DFT results

compound	space group	method	remark	mixing enthalpy with respect to Fm3̄m Cs₂KMoBr₆ and Fm3̄m Cs₂KMoF₆ [meV atom⁻¹]
Cs₂KMoBr₃F₃	Fmm2	BEEF-vdW	doubtful: the cell and its end members may not have kept one structure	52.41